{"formula": "Hf2RhAl3", "sg": "R-3m", "case": "Au substituting for Rh, 1 in 4", "xc": "r²SCAN", "substitution energy [eV]": 0.91}
{"formula": "ZrMoO4", "sg": "Cmmm", "xc": "PBEsol+SOC", "net magnetic moment [μB per atom]": 0.33}
{"formula": "L12 VRh3", "xc": "GGA-PBEsol", "density of states within about 0.2 eV of the Fermi level [states/eV per atom]": 0.584, "mean Fermi velocity [10⁵ m/s]": 4.916}
{"formula": "La2YRhPd2Sn3", "sg": "Amm2", "case": "(010)-oriented surface, 6.5 Å film", "xc": "HSE", "calculated band gap [eV]": 0.00}
{"formula": "GdPt2In", "sg": "P63/mmc", "case": "(10-10)-oriented surface, 11.8 Å film", "xc": "GGA-PBEsol", "mean distance to the nearest neighbour [Å]": 2.735, "distance between the film's outermost nuclei [Å]": 10.09, "shortest distance between two atoms [Å]": 2.638}
{"formula": "Hf2TiS6", "case": "neutral point defect S_Hf in a sheet, 36-atom cell, from the pure elements", "xc": "SevenNet-l3i5 (machine-learned potential)", "formation energy [eV]": 6.38}
{"formula": "Sc3Zr", "sg": "P-6m2", "case": "(11-20)-oriented surface, 6.5 Å film", "xc": "GGA-PBEsol", "surface energy [J/m²]": 1.42}
{"formula": "MgZn5S4Se2", "sg": "P3m1", "case": "neutral point defect Se_S (site 1 of 4), 36-atom cell, from the pure elements", "xc": "GGA-PBEsol", "formation energy [eV]": 0.29}
{"formula": "La2Pt3Zn4In", "sg": "P-4m2", "case": "neutral point defect In_La, 30-atom cell", "xc": "r²SCAN", "density of states within about 0.4 eV of the Fermi level [states/eV per atom]": 0.478}
{"formula": "Zr3Ru2NiGa3", "sg": "P-62m", "xc": "r²SCAN", "density of states within about 0.2 eV of the Fermi level [states/eV per atom]": 0.619}
{"formula": "HfZr3", "sg": "Pmm2", "case": "neutral point defect Zr_Hf, 32-atom cell", "xc": "HISS", "density of states within about 0.4 eV of the Fermi level [states/eV per atom]": 0.600}
{"formula": "SnCuCr4Se8", "sg": "I-4m2", "case": "Cl substituting for Se (next to 3 Cr and 1 Cu), 1 in 16", "xc": "PBEsol+DMFT", "largest lasting moment of a d shell in the paramagnet [μB]": 3.539, "largest instantaneous moment of a d shell [μB]": 3.727}
{"formula": "Ge9Si7", "sg": "Cm", "case": "point defect As_Ge (site 8 of 9), 1 in 18", "xc": "r²SCAN", "substitution energy [eV]": 0.62}
{"formula": "Ga8Te3SeS4", "sg": "P1", "case": "neutral point defect Ga_i, 32-atom cell, from the pure elements", "xc": "GAM", "remark": "doubtful: it includes the strain energy of another functional's geometry", "formation energy [eV]": 1.91}
{"formula": "Ir2Co3", "sg": "I4/mmm", "case": "(110) surface, 5.6 Å film", "xc": "GGA-PBEsol", "net magnetic moment [μB per atom]": 0.98}
{"formula": "HfTi2Sb", "sg": "Cmcm", "case": "(001)-oriented surface, 3.9 Å film", "xc": "GGA-PBEsol", "surface energy [J/m²]": 1.88}
{"formula": "InAuAs2", "sg": "C2/m", "case": "(010)-oriented surface, 7.4 Å film", "xc": "HISS", "density of states within about 0.2 eV of the Fermi level [states/eV per atom]": 0.310}
{"formula": "Ag3Al", "sg": "C2/m", "case": "point defect Pb_Al, 1 in 8", "xc": "r2SCAN+SOC", "remark": "doubtful: it includes the strain energy of another functional's geometry", "substitution energy [eV]": 0.89}
{"formula": "Mg2Nb2O7", "sg": "C2/m", "case": "(010)-oriented surface, 13.1 Å film", "xc": "GGA-PBEsol", "electron affinity [eV]": 3.48}
{"formula": "Fe2Zn2OTe3", "sg": "P2221", "xc": "GGA-PBEsol", "density of states within about 0.4 eV of the Fermi level [states/eV per atom]": 0.741, "largest spin moment on one atom [μB]": 2.523}
{"formula": "TaS2 (tantalum disulfide)", "case": "point defect Bi_S in a sheet, 1 in 24", "xc": "LDA", "remark": "doubtful: it includes the strain energy of another functional's geometry", "substitution energy [eV]": 2.56}
{"formula": "Ti2AlC MAX phase", "sg": "P63/mmc", "xc": "r²SCAN", "density of states within about 0.4 eV of the Fermi level [states/eV per atom]": 0.341}
{"formula": "AuInSn", "sg": "F-43m", "case": "(110)-oriented surface, 11.7 Å film", "xc": "PBEsol+D3(BJ)", "density of states within about 0.2 eV of the Fermi level [states/eV per atom]": 0.449}
{"formula": "Mo2AsP2", "sg": "Cm", "xc": "PET-OMat-S (machine-learned potential)", "transverse speed of sound in a polycrystal [km/s]": 3.454, "elastic Debye temperature [K]": 449.7}
{"formula": "Co2NiAg", "sg": "P4/mmm", "case": "point defect Pd_Ni, 1 in 8", "xc": "GGA-PBEsol", "density of states within about 0.4 eV of the Fermi level [states/eV per atom]": 1.316, "spin polarisation near the Fermi level [%]": -76.99, "net spin moment of the cell [μB]": 31.93, "largest spin moment on one atom [μB]": 1.782}
{"formula": "Sn2BiSb3Te8", "sg": "Cm", "case": "neutral point defect Va_Te (site 5 of 8), 42-atom cell, from the pure elements", "xc": "optB86b-vdW", "remark": "doubtful: it includes the strain energy of another functional's geometry", "formation energy [eV]": 1.58}
{"formula": "Ir2Rh", "sg": "P4/mmm", "xc": "HSE", "calculated band gap [eV]": 0.00}
{"formula": "NbTi3O8", "sg": "Immm", "case": "neutral point defect Va_O (site 2 of 3), 36-atom cell", "xc": "GGA-PBEsol", "density of states within about 0.4 eV of the Fermi level [states/eV per atom]": 0.527}
{"formula": "Mg4Au3In", "sg": "R-3m", "case": "(10-10)-oriented surface, 4.1 Å film", "xc": "GGA-PBEsol", "surface energy [J/m²]": 0.96}
{"formula": "Au2In2SnBi", "sg": "R3m", "xc": "GGA-PBEsol", "remark": "without LO-TO splitting", "highest zone-center phonon frequency [cm⁻¹]": 131}
{"formula": "Ti2VGe2", "sg": "P4/mbm", "case": "(100)-oriented surface, 13.1 Å film", "xc": "r²SCAN", "calculated band gap [eV]": 0.00}
{"formula": "CsLiSnCl6", "sg": "P312", "case": "(11-20)-oriented surface, 9.8 Å film", "xc": "MACE-MPA-0+D3(BJ) (machine-learned potential)", "surface energy [J/m²]": 0.30}